DFT results

Within PBEsol ΔSCF on r2SCAN+rVV10 geometries, a C atom (in C4H13N2Si; bonded to 3 H and N; one of 4 alike) of the adsorbed product of the step O-H* + SiH(NMe2)3 → O-SiH(NMe2)2* + HNMe2 on α-cristobalite SiO2(101) with 4.9 single silanols per nm² (coverage 0.61 per nm²) (remark: its lab check passed, but had no case like this; the product may have lower forms) is found to have a C 1s core-level binding energy (CLBE, from the surface's pre-adsorption vacuum level, aligned to one measured peak) of 291.15 eV.
Within HSE06 ΔSCF on r2SCAN+rVV10 geometries, a C atom (bonded to 3 H and O) of intact adsorbed MeOH on clean monoclinic HfO2(-111) surface (at a coverage of 0.76/nm²) (remark: its lab check passed, but had no case like this) is found to have a C 1s core-level binding energy (CLBE, from the surface's pre-adsorption vacuum level, aligned to one measured peak) of 291.87 eV.
Within r2SCAN ΔSCF on r2SCAN+rVV10 geometries, a C atom (bonded to H, N and C, and to Mo of the surface; one of 2 alike) of intact adsorbed imidazole on Mo(110) (clean surface) (at a coverage of 0.89/nm²) (remark: its lab check passed, but had no case like this) is found to have a C 1s BE (vs. EF, one-point calibration to experiment) of 284.67 eV.
Within r2SCAN ΔSCF on r2SCAN+rVV10 geometries, a C atom (in C12H31N4W; bonded to 3 H and C; one of 6 alike) of reacted W(NtBu)2(NMe2)2 (turned into C12H31N4W (with H from the slab, on O)) on amorphous Al2O3 with 7.2 OH groups/nm² (at a coverage of 0.45/nm²) (remark: its lab check passed, but had no case like this; one small patch, and a learned potential made the glass; the surface is metastable, as it has a lower form; other products may be lower) is found to have a C 1s core-level binding energy (CLBE, from the surface's pre-adsorption vacuum level, aligned to one measured peak) of 290.24 eV.
A C atom (in C2H6N; bonded to 3 H and N; C-N 1.44 Å) of the adsorbed product of the step Ta(NMe2)5 → Ta(NMe2)4* + NMe2* on Ru(0001) (clean surface) (at a coverage of 0.99/nm²) was studied in RPBE ΔSCF on r2SCAN+rVV10 geometries (remark: its lab check passed, but had no case like this; the product may have lower forms), where its C 1s BE (vs. EF, one-point calibration to experiment) equals 285.45 eV.
A C atom (bonded to 3 H and C) of intact adsorbed EtSH on Ir(111) (clean surface) (at a coverage of 0.98/nm²) was studied in RPBE ΔSCF on r2SCAN+rVV10 geometries (remark: its lab check passed, but had no case like this), where its C 1s BE (vs. EF, one-point calibration to experiment) equals 284.53 eV.
A C atom (bonded to 3 H and C; one of 3 alike) of intact adsorbed GaEt3 on clean TiN(100) surface (at a coverage of 0.86/nm²) was studied in r2SCAN ΔSCF on r2SCAN+rVV10 geometries (remark: its lab check passed, but had no case like this; the hole is probably overscreened in this small cell), where its C 1s BE (vs. EF, one-point calibration to experiment) equals 285.77 eV.
Within PBEsol ΔSCF on r2SCAN+rVV10 geometries, a C atom (in C3H10NSi; bonded to 3 H and Si; one of 3 alike) of reacted SiMe3(NHSiMe3) (split into C3H9Si (on Si) and C3H10NSi (on Si)) on clean Si(100)-p(2×2) surface with asymmetric dimers (at a coverage of 0.85/nm²) (remark: its lab check passed, but had no case like this; other products may be lower) is found to have a C 1s core-level binding energy (CLBE, from the surface's pre-adsorption vacuum level, aligned to one measured peak) of 288.90 eV.
Within RPBE ΔSCF on r2SCAN+rVV10 geometries, a C atom (bonded to 3 H and Al) of intact adsorbed AlMe3 on Rh(111) (clean surface) (at a coverage of 1.01/nm²) (remark: its lab check passed, but had no case like this) is found to have a C 1s BE (vs. EF, one-point calibration to experiment) of 283.34 eV.
A C atom (bonded to 3 H and In; one of 2 alike) of gaseous chlorodimethylindium (InMe2Cl) (molecule in vacuo) was studied in PBEsol ΔSCF on r2SCAN+rVV10 geometries (remark: its lab check passed, but lacked some of these elements), where its binding energy Eb of the carbon 1s level with respect to the vacuum level on a scale anchored to one measured peak equals 290.19 eV and its C 1s core-level shift with respect to C bound to 4 H atoms in gaseous CH4 equals -0.65 eV.